Simulation summary

At the WC level, a two-dimensional crystal of LaYTe6 (under an in-plane biaxial strain of +3%) (remark: doubtful) shows a density of states within about 0.2 eV of the Fermi level of 0.328 states/eV per atom.
At the DFT-PBE level, Ag3Sn (P-6m2) (external pressure of 5 GPa) shows a density of states within about 0.2 eV of the Fermi level of 0.257 states/eV per atom and a mean Fermi velocity of 12.42 10⁵ m/s.
According to DFT-PBEsol, WPt (P4/mmm) has a density of states within about 0.2 eV of the Fermi level of 0.717 states/eV per atom and a mean Fermi velocity of 4.661 10⁵ m/s.
According to DFT-PBE, PtCo3SiS2 (R-3m) has a density of states within about 0.2 eV of the Fermi level of 0.724 states/eV per atom, a spin polarisation near the Fermi level of 1.61 % and a largest spin moment on one atom of 0.726 μB.
According to WC, Ag6ZnSi (Pmm2) has a density of states within about 0.2 eV of the Fermi level of 0.242 states/eV per atom.
According to DFT-PBEsol, AgAlGe (F-43m) has a density of states within about 0.2 eV of the Fermi level of 0.237 states/eV per atom, a mean Fermi velocity of 8.430 10⁵ m/s, an elastic constant C11 of 82.59 GPa, an elastic constant C12 of 76.34 GPa and an elastic constant C44 of -3.18 GPa.
According to rev-vdW-DF2, WReTe4 (P-6m2) (external pressure of 4 GPa) has a density of states within about 0.2 eV of the Fermi level of 0.605 states/eV per atom, a spin polarisation near the Fermi level of 11.35 % and a largest spin moment on one atom of 0.273 μB.
At the DFT-PBE level, fluorite-type SnO2 (Fm-3m) shows a density of states within about 0.2 eV of the Fermi level of 0.030 states/eV per atom.
At the DFT-PBE level, Sc3AuN (Pm-3m) shows a density of states within about 0.2 eV of the Fermi level of 1.290 states/eV per atom.
According to DFT-PBEsol, NiCuSe2S2 (P2/m) (sheared by +4.5% between the [010] and [100] axes) has a density of states within about 0.2 eV of the Fermi level of 0.548 states/eV per atom, an energy relative to the unstrained cell of 1.690 meV/atom and a shear stress of 0.671 GPa.
At the DFT (LDA) level, CoPd3SiGe3 (Pm) shows a density of states within about 0.2 eV of the Fermi level of 0.294 states/eV per atom.
According to DFT-PBE, Ba2TiVS6 (P-3m1) (+2% biaxial (0001) strain at constant perpendicular cell length) (remark: doubtful) has a density of states within about 0.2 eV of the Fermi level of 0.348 states/eV per atom and a spin polarisation near the Fermi level of 38.98 %.
According to DFT-PBEsol, ThCo2H2 (P6/mmm) has a density of states within about 0.2 eV of the Fermi level of 0.667 states/eV per atom.
According to r2SCAN+rVV10, CuSnO2 (P4mm) (biaxially strained by +3% in the (001) plane) has a density of states within about 0.2 eV of the Fermi level of 0.472 states/eV per atom and a mean Fermi velocity of 3.272 10⁵ m/s.
At the DFT (LDA) level, PbGe3 (R3m) shows a density of states within about 0.2 eV of the Fermi level of 0.094 states/eV per atom, a shear modulus (Hill average) of 35.24 GPa, a Young's modulus (Hill average) of 87.48 GPa, an elastic constant C11 of 106.6 GPa, an elastic constant C12 of 33.78 GPa and an elastic constant C13 of 27.45 GPa.
At the revPBE level, TiSiCSn (Pmm2) shows a density of states within about 0.2 eV of the Fermi level of 0.599 states/eV per atom, a mean Fermi velocity of 2.704 10⁵ m/s, a spin polarisation near the Fermi level of 0.87 % and a largest spin moment on one atom of 0.701 μB.
According to RPBE, RuNiAl2 (P4/mmm) (+2% biaxial (110) strain at constant perpendicular cell length) has a density of states within about 0.2 eV of the Fermi level of 0.372 states/eV per atom, a mean Fermi velocity of 5.022 10⁵ m/s, an energy relative to the unstrained cell of 12.75 meV/atom and a mean in-plane stress, positive in tension of 7.377 GPa.
At the DFT-PBE level, MnCo2Ni (Pmma) (under uniaxial strain of +2% in the [010] direction) shows a density of states within about 0.2 eV of the Fermi level of 1.586 states/eV per atom, a spin polarisation near the Fermi level of 2.97 %, a largest spin moment on one atom of 2.579 μB, an energy relative to the unstrained cell of 1.834 meV/atom and a uniaxial stress, positive in tension of 2.919 GPa.
According to DFT (LDA), SnGe3 (P3m1) (+1% uniaxial strain along [0001]) has a density of states within about 0.2 eV of the Fermi level of 0.186 states/eV per atom, an energy relative to the unstrained cell of 0.840 meV/atom and a uniaxial stress, positive in tension of 1.097 GPa.
At the revPBE level, Li2NaPb (Fm-3m) shows a density of states within about 0.2 eV of the Fermi level of 0.450 states/eV per atom and a mean Fermi velocity of 6.264 10⁵ m/s.
At the DFT-PBE level, AgInV2O6 (P4/mmm) shows a density of states within about 0.2 eV of the Fermi level of 0.384 states/eV per atom and a spin polarisation near the Fermi level of -4.49 %.
According to DFT-PBE, TiC (Fm-3m) (in the VC lattice) has a density of states within about 0.2 eV of the Fermi level of 0.137 states/eV per atom, a shear modulus (Hill average) of 237.0 GPa, a Young's modulus (Hill average) of 593.4 GPa, an elastic constant C11 of 837.1 GPa, an elastic constant C12 of 179.0 GPa and an elastic constant C44 of 189.8 GPa. Experimentally, unstrained TiC (Fm-3m) has a Young's modulus of 450 GPa (fibre), a C11 of 512 GPa (single crystal) and a C12 of 110 GPa (single crystal). Experimentally, unstrained TiC (face centered cubic, Fm-3m) has a shear modulus of 186 GPa. Experimentally, unstrained TiC (halite, Fm-3m) has a C44 of 178 GPa (single crystal).
At the DFT-PBEsol level, Sr2HfMnO6 (P4/mmm) (biaxially strained by -1.2% in the (001) plane) (remark: not the ground state; doubtful) shows a density of states within about 0.2 eV of the Fermi level of 0.121 states/eV per atom and a spin polarisation near the Fermi level of 89.24 %.
At the revTPSS level, W3Ru2Al3 (Pmm2) shows a density of states within about 0.2 eV of the Fermi level of 0.426 states/eV per atom.
According to DFT-PBEsol, TaSi4C5 (P3m1) (+0.75% biaxial strain in the (0001) plane) has a density of states within about 0.2 eV of the Fermi level of 0.264 states/eV per atom, an energy relative to the unstrained cell of 1.889 meV/atom and a mean in-plane stress, positive in tension of 3.785 GPa.
At the rSCAN level, InAlAsSb (Pmm2) (external pressure of 2 GPa) shows a density of states within about 0.2 eV of the Fermi level of 0.359 states/eV per atom.
According to LAK, LiPdAl2 (Fm-3m) has a density of states within about 0.2 eV of the Fermi level of 0.213 states/eV per atom and a mean Fermi velocity of 11.29 10⁵ m/s.
At the DFT-PBEsol level, TiHf2NbC4 (C2/m) (+1.6% biaxial (100) strain at constant perpendicular cell length) shows a density of states within about 0.2 eV of the Fermi level of 0.243 states/eV per atom, an energy relative to the unstrained cell of 11.59 meV/atom and a mean in-plane stress, positive in tension of 9.881 GPa.
According to DFT-PBEsol, TiTaNbRu3 (Amm2) has a density of states within about 0.2 eV of the Fermi level of 0.763 states/eV per atom.
At the DFT (LDA) level, BiCuTeO (P4/nmm) (remark: doubtful) shows a density of states within about 0.2 eV of the Fermi level of 0.082 states/eV per atom.
According to DFT-PBE, HfSnS4 (Cmmm) has a density of states within about 0.2 eV of the Fermi level of 0.083 states/eV per atom and an energy relative to the R-3m structure of -188.2 meV/atom.
According to DFT-PBE, Mg2HfZrSi2 (P-3m1) has a density of states within about 0.2 eV of the Fermi level of 0.654 states/eV per atom.